Computed values

GGA-PBEsol gives Pb2Cd2S3Te (Cm, No. 8) (uniaxial strain ε = +0.8% along [010]) (remark: doubtful: this method may have relaxed the cell to another structure than the given one; without LO-TO splitting) a highest-frequency Γ mode without LO–TO splitting of 228 cm⁻¹.
GGA-PBEsol predicts that Zr3CoZn2 (P4/mmm, No. 123) (remark: not the ground state; doubtful; without LO-TO splitting) has a highest-frequency Γ mode without LO–TO splitting of 222 cm⁻¹.
GGA-PBEsol gives NbAu2 (P6/mmm) (at 4 GPa) (remark: without LO-TO splitting) a highest-frequency Γ mode without LO–TO splitting of 184 cm⁻¹.
GGA-PBEsol gives BaMgCu2 (R3m, No. 160) (remark: without LO-TO splitting) a highest-frequency Γ mode without LO–TO splitting of 228 cm⁻¹.
GGA-PBEsol predicts that VAu4 (I4/mmm, No. 139) (biaxially strained by -3% in the (001) plane) (remark: without LO-TO splitting) has a highest-frequency Γ mode without LO–TO splitting of 250 cm⁻¹.
HSE12s predicts that Cd2Fe3Si (R-3m) (+2.4% biaxial strain in the (0001) plane) (remark: without LO-TO splitting) has a highest-frequency Γ mode without LO–TO splitting of 376 cm⁻¹.
GGA-PBEsol predicts that In5N2As2Sb (R3m) (remark: without LO-TO splitting) has a highest-frequency Γ mode without LO–TO splitting of 506 cm⁻¹.
GGA-PBEsol predicts that In4GaAs4Sb (I-4m2, No. 119) (biaxially strained by +1.5% in the (001) plane) (remark: without LO-TO splitting) has a highest-frequency Γ mode without LO–TO splitting of 227 cm⁻¹.
r²SCAN gives Cd4SnGeO8 (C2/m, No. 12) (remark: without LO-TO splitting) a highest-frequency Γ mode without LO–TO splitting of 638 cm⁻¹.
MACE-MPA-0 (machine-learned potential) gives MnZn2CoSe4 (P-42m) (-0.75% uniaxial strain along [001]) (remark: doubtful: it relaxed to a cell whose proportions differ from the given one's by over 8%; without LO-TO splitting) a highest-frequency Γ mode without LO–TO splitting of 200 cm⁻¹.
r²SCAN predicts that ilmenite zinc tin trioxide (remark: without LO-TO splitting) has a highest-frequency Γ mode without LO–TO splitting of 633 cm⁻¹.
r²SCAN predicts that Mg5SSeTe3 (R3m, No. 160) (uniaxial strain ε = +0.8% along [0001]) (remark: without LO-TO splitting) has a highest-frequency Γ mode without LO–TO splitting of 368 cm⁻¹.
r²SCAN gives Zn5Ge (C2/m, No. 12) (using the Pd5Ge cell parameters) (remark: without LO-TO splitting) a highest-frequency Γ mode without LO–TO splitting of 190 cm⁻¹.
MACE-MPA-0 (machine-learned potential) gives Mo2Pt3Ag3 (Amm2, No. 38) (remark: without LO-TO splitting) a highest-frequency Γ mode without LO–TO splitting of 196 cm⁻¹.
PET-OMat-S (machine-learned potential) predicts that Nb3Co2Al3 (P-62m, No. 189) (using the Nb3Co2In3 cell parameters) (remark: without LO-TO splitting) has a highest-frequency Γ mode without LO–TO splitting of 243 cm⁻¹.
r²SCAN predicts that β-Y2Si2O7 (C2/m) (+0.75% biaxial strain in the (100) plane) (remark: without LO-TO splitting) has a highest-frequency Γ mode without LO–TO splitting of 1085 cm⁻¹.